DFT results

Magnéli phase V5O9 (P-1), +2.4% biaxial strain in the (001) plane, other dimensions held by PET-OMat-S (machine-learned potential) → energy relative to the unstrained cell 15.69 meV/atom, mean in-plane stress, positive in tension 9.235 GPa